Computed values

tetragonal PdPt7Si2 (space group I4/mmm, No. 139) / DFT (r2SCAN) / DOS at E_F with SOC 0.46 per eV per atom
trigonal LiSrPuBr6 (space group P-31c, No. 163) / r2SCAN+rVV10 / μ_0M_s 0.20 T
monoclinic Ca4Y3S8 (space group C2/m, No. 12) / DFT (r2SCAN) / Ca-3d N(E_F) per eV per Ca atom 0.14 / Y-4d N(E_F) per eV per Y atom 0.54 / S-3p N(E_F) per eV per S atom 0.019
orthorhombic Pd14AgZn (space group Amm2, No. 38) / DFT (r2SCAN) / shortest Pd–Pd distance 2.73 Å / nearest-neighbour bond length d(Pd–Zn) 2.73 Å / nearest-neighbour bond length d(Pd–Ag) 2.75 Å
monoclinic BiAlCl6 (space group P21/c, No. 14) / hybrid DFT (HSE06) / computed minimum vertical gap between the valence and conduction bands 5.03 eV / computed E_g (with SOC) 4.09 eV / computed spin-orbit-corrected direct band-gap energy 4.17 eV
tetragonal Ca2Au4InGe3 (space group P-4m2, No. 115) / DFT (r2SCAN) / formation energy -0.49 eV per atom
monoclinic LaAlGeO5 (space group C2/c, No. 15) / r2SCAN shifted to the HSE06 gap / n(589 nm) at 21° from the a axis 1.85 / n(589 nm) at 42° from c 1.90 / refractive index for 589 nm light polarised parallel to the b-axis 1.93
orthorhombic elemental antimony (space group Cmce, No. 64) / r2SCAN+rVV10 / shear modulus 14.0 GPa / modulus of elasticity 35.3 GPa / Poisson's ratio (μ) 0.26 / ρ 6.33 g cm⁻³ / hydrostatic bulk modulus 21.3 GPa / universal anisotropy index A^U 4.7 [measured: Sb (R-3m): bulk modulus 36.9 GPa (piston displacement); Sb (rhombohedral, R-3m): Young's modulus 78 GPa, Poisson's ratio 0.33 (polycrystal, derived from measured elastic moduli), density 6.6 g/cm³; Sb (trigonal, R-3m): shear modulus 20 GPa]
cubic NiIrCuGa (space group F-43m, No. 216) / DFT (r2SCAN) / shear modulus 60.9 GPa / modulus of elasticity 167 GPa / Poisson's ratio (μ) 0.37 / ρ 12.8 g cm⁻³ / hydrostatic bulk modulus 219 GPa / universal anisotropy index A^U 3.9
Li2LaNpO6 (space group R-3) / r2SCAN shifted to the HSE06 gap with spin–orbit coupling / zero-frequency electronic refractive index 2.05 / optical permittivity ε_opt 4.21 / index of refraction at 589 nm 2.13 / optical birefringence (λ → ∞) 0.003 / birefringence at a wavelength of 589 nm 0.018 / V-number 14
orthorhombic Au4In3Si (space group Pmm2, No. 25) / DFT (r2SCAN) / unscreened plasma energy of the conduction electrons 6.36 eV / minimum unscreened ħω_p over polarizations 5.21 eV / first (lowest) plasmon energy 10.77 eV / plasmonic figure of merit −ε′/ε″ at 633 nm 1.1 / solar energy absorption of an opaque layer 20 % / visible light transmittance of a 10 nm film 17 %
La-327-2222 (space group Cmcm, No. 63) / r2SCAN+U / width of the energy range where the principal components of Re ε differ in sign 0.31 eV / mean imaginary part of the interband dielectric function from 800 to 2500 nm 4.0